PET-OMAD-S (machine-learned potential) predicts that Ag2TiSSe2 in Cmc21 has a modulus of rigidity (Hill average) of 11.88 GPa, a Young's modulus (Voigt–Reuss–Hill average) of 32.36 GPa, a Hill-averaged Poisson ratio of 0.363, a longitudinal sound speed in the polycrystalline material of 3.171 km/s, an isotropic aggregate VS of 1.472 km/s and a θD^el of 173.8 K.
PET-OMat-S (machine-learned potential) predicts that Zn6STe5 in P3m1, trigonal has a modulus of rigidity (Hill average) of 20.47 GPa, a Young's modulus (Voigt–Reuss–Hill average) of 53.29 GPa, an elastic stiffness coefficient c11 of 73.14 GPa, an elastic stiffness coefficient c12 of 35.13 GPa, an elastic stiffness coefficient c13 of 24.26 GPa and an elastic stiffness coefficient c33 of 89.05 GPa.
PET-OMat-S (machine-learned potential) gives FeCo9Pd2 in P3m1, trigonal (in the FeCo9Ni2 lattice) a modulus of rigidity (Hill average) of 120.9 GPa, a Young's modulus (Voigt–Reuss–Hill average) of 297.9 GPa, an elastic stiffness coefficient c11 of 385.7 GPa, an elastic stiffness coefficient c12 of 117.5 GPa, an elastic stiffness coefficient c13 of 68.84 GPa and an elastic stiffness coefficient c33 of 387.2 GPa.
PET-OMAD-S (machine-learned potential) predicts that Hg4Cd3Se2Te5 in R3m, rhombohedral has a modulus of rigidity (Hill average) of 12.40 GPa, a Young's modulus (Voigt–Reuss–Hill average) of 33.90 GPa, an elastic stiffness coefficient c11 of 63.67 GPa, an elastic stiffness coefficient c12 of 34.04 GPa, an elastic stiffness coefficient c13 of 29.59 GPa and an elastic stiffness coefficient c33 of 68.68 GPa.
SevenNet-l3i5 (machine-learned potential) gives Pb2ZrTaO6 in Fm-3m, cubic a modulus of rigidity (Hill average) of 55.92 GPa, a Young's modulus (Voigt–Reuss–Hill average) of 149.7 GPa, an elastic stiffness coefficient c11 of 284.4 GPa, an elastic stiffness coefficient c12 of 89.37 GPa, an elastic stiffness coefficient c44 of 37.84 GPa and a Hill-averaged Poisson ratio of 0.338.
PET-OMAD-S (machine-learned potential) gives CdIn2SnAs3P in Cc, monoclinic a modulus of rigidity (Hill average) of 24.93 GPa, a Young's modulus (Voigt–Reuss–Hill average) of 64.96 GPa, a maximum zone-centre phonon frequency ω_max of the modelled cell of 309.5 cm^-1, an energy relative to the Cm ordering with 67% unlike pairs of 9.957 meV per atom, a Hill-averaged Poisson ratio of 0.303 and a longitudinal sound speed in the polycrystalline material of 4.029 km/s.
PET-OMat-S (machine-learned potential) predicts that Pd5Ag2Sb in I4/mmm, tetragonal has a modulus of rigidity (Hill average) of 37.96 GPa, a Young's modulus (Voigt–Reuss–Hill average) of 103.8 GPa, an elastic stiffness coefficient c11 of 173.5 GPa, an elastic stiffness coefficient c12 of 92.76 GPa, an elastic stiffness coefficient c13 of 122.0 GPa and an elastic stiffness coefficient c33 of 153.0 GPa.
MACE-MPA-0 (machine-learned potential) predicts that Sc2In3YSb6 in P3m1, trigonal has a modulus of rigidity (Hill average) of 20.38 GPa, a Young's modulus (Voigt–Reuss–Hill average) of 53.93 GPa, an elastic stiffness coefficient c11 of 77.07 GPa, an elastic stiffness coefficient c12 of 30.88 GPa, an elastic stiffness coefficient c13 of 42.43 GPa and an elastic stiffness coefficient c33 of 72.58 GPa.
LDA predicts that ZrSe2 in R-3m has a modulus of rigidity (Hill average) of 16.72 GPa, a Young's modulus (Voigt–Reuss–Hill average) of 43.58 GPa, an elastic stiffness coefficient c11 of 115.3 GPa, an elastic stiffness coefficient c12 of 25.34 GPa and an elastic stiffness coefficient c13 of 13.94 GPa.
PET-OMat-S (machine-learned potential) predicts that Nb2FeIr3 in Cmmm, orthorhombic has a modulus of rigidity (Hill average) of 124.8 GPa, a Young's modulus (Voigt–Reuss–Hill average) of 320.7 GPa, a Hill-averaged Poisson ratio of 0.285, a longitudinal sound speed in the polycrystalline material of 5.234 km/s, an isotropic aggregate VS of 2.871 km/s and a θD^el of 386.8 K.
PET-OMAD-S (machine-learned potential) gives SnGePb4 in P3m1, trigonal a modulus of rigidity (Hill average) of 10.12 GPa, a Young's modulus (Voigt–Reuss–Hill average) of 27.51 GPa, an elastic stiffness coefficient c11 of 46.14 GPa, an elastic stiffness coefficient c12 of 26.67 GPa, an elastic stiffness coefficient c13 of 23.29 GPa and an elastic stiffness coefficient c33 of 52.99 GPa.
PET-MAD-S 1.6 (machine-learned potential) gives Cd4BeS5 in R3m, rhombohedral a modulus of rigidity (Hill average) of 14.50 GPa, a Young's modulus (Voigt–Reuss–Hill average) of 40.36 GPa, an elastic stiffness coefficient c11 of 75.21 GPa, an elastic stiffness coefficient c12 of 53.76 GPa, an elastic stiffness coefficient c13 of 46.67 GPa and an elastic stiffness coefficient c33 of 125.5 GPa.
GFN1-xTB (tight binding) predicts that GaAl4BAs6 in P3m1 has a modulus of rigidity (Hill average) of 30.01 GPa, a Young's modulus (Voigt–Reuss–Hill average) of 79.39 GPa, an elastic stiffness coefficient c11 of 116.9 GPa, an elastic stiffness coefficient c12 of 55.44 GPa, an elastic stiffness coefficient c13 of 46.34 GPa and an elastic stiffness coefficient c33 of 143.3 GPa.
SevenNet-0 (machine-learned potential) predicts that iron diboride in P6/mmm, hexagonal has a modulus of rigidity (Hill average) of 13.05 GPa, a Young's modulus (Voigt–Reuss–Hill average) of 38.45 GPa, an elastic stiffness coefficient c11 of 347.1 GPa, an elastic stiffness coefficient c12 of 344.7 GPa, an elastic stiffness coefficient c13 of 197.9 GPa and an elastic stiffness coefficient c33 of 229.1 GPa.
HSE06 gives CrPt4Zn in P4/mmm, tetragonal (remark: not the ground state; doubtful) a modulus of rigidity (Hill average) of 85.36 GPa, a Young's modulus (Voigt–Reuss–Hill average) of 226.2 GPa, an elastic stiffness coefficient c11 of 399.1 GPa, an elastic stiffness coefficient c12 of 91.62 GPa, an elastic stiffness coefficient c13 of 163.1 GPa and an elastic stiffness coefficient c33 of 302.6 GPa.
PET-OMat-S (machine-learned potential) gives TiAl2Pt in P4/mmm, tetragonal a modulus of rigidity (Hill average) of 62.30 GPa, a Young's modulus (Voigt–Reuss–Hill average) of 162.8 GPa, an elastic stiffness coefficient c11 of 204.0 GPa, an elastic stiffness coefficient c12 of 124.7 GPa, an elastic stiffness coefficient c13 of 104.4 GPa and an elastic stiffness coefficient c33 of 193.2 GPa.
PET-OMat-S (machine-learned potential) predicts that monteponite (cadmium oxide) (in the CaO lattice) has a modulus of rigidity (Hill average) of 37.99 GPa, a Young's modulus (Voigt–Reuss–Hill average) of 101.9 GPa, an elastic stiffness coefficient c11 of 144.8 GPa, an elastic stiffness coefficient c12 of 88.40 GPa, an elastic stiffness coefficient c44 of 46.38 GPa and a Hill-averaged Poisson ratio of 0.342.
EAM (force field) predicts that TiMo5 in Cmmm, orthorhombic has a modulus of rigidity (Hill average) of 108.7 GPa, a Young's modulus (Voigt–Reuss–Hill average) of 281.3 GPa, a Hill-averaged Poisson ratio of 0.294, a longitudinal sound speed in the polycrystalline material of 6.365 km/s, an isotropic aggregate VS of 3.438 km/s and a θD^el of 454.5 K.
PET-OMat-S (machine-learned potential) predicts that Rb4Te3Se in Pm, monoclinic has a modulus of rigidity (Hill average) of 5.74 GPa, a Young's modulus (Voigt–Reuss–Hill average) of 14.59 GPa, a Hill-averaged Poisson ratio of 0.271, a longitudinal sound speed in the polycrystalline material of 2.109 km/s, an isotropic aggregate VS of 1.183 km/s and a θD^el of 114.0 K.
PET-OMat-S (machine-learned potential) gives Pt4PdNi7 in P-1, triclinic a modulus of rigidity (Hill average) of 74.36 GPa, a Young's modulus (Voigt–Reuss–Hill average) of 199.0 GPa, a Hill-averaged Poisson ratio of 0.338, a longitudinal sound speed in the polycrystalline material of 4.677 km/s, an isotropic aggregate VS of 2.315 km/s and a θD^el of 329.5 K.
SevenNet-0 (machine-learned potential) gives Cr3Te4 in R-3 a modulus of rigidity (Hill average) of 12.54 GPa, a Young's modulus (Voigt–Reuss–Hill average) of 31.06 GPa, an elastic stiffness coefficient c11 of 36.92 GPa, an elastic stiffness coefficient c12 of 6.61 GPa, an elastic stiffness coefficient c13 of 15.10 GPa and an elastic stiffness coefficient c33 of 31.17 GPa.
SevenNet-l3i5 (machine-learned potential) predicts that Ba4Hf3RuO12 in P4/mmm, tetragonal has a modulus of rigidity (Hill average) of 93.62 GPa, a Young's modulus (Voigt–Reuss–Hill average) of 234.4 GPa, a Hill-averaged Poisson ratio of 0.252, a longitudinal sound speed in the polycrystalline material of 5.978 km/s, an isotropic aggregate VS of 3.443 km/s and a θD^el of 466.9 K.
PET-OMat-S (machine-learned potential) predicts that MoRuIrO6 in P3m1, trigonal has a modulus of rigidity (Hill average) of 118.7 GPa, a Young's modulus (Voigt–Reuss–Hill average) of 310.3 GPa, an elastic stiffness coefficient c11 of 407.4 GPa, an elastic stiffness coefficient c12 of 189.5 GPa, an elastic stiffness coefficient c13 of 193.7 GPa and an elastic stiffness coefficient c33 of 445.5 GPa.
PET-OMat-S (machine-learned potential) predicts that Pt2FeSi in Fmmm, orthorhombic has a modulus of rigidity (Hill average) of 59.76 GPa, a Young's modulus (Voigt–Reuss–Hill average) of 160.9 GPa, a Hill-averaged Poisson ratio of 0.346, a longitudinal sound speed in the polycrystalline material of 4.244 km/s, an isotropic aggregate VS of 2.060 km/s and a θD^el of 286.1 K.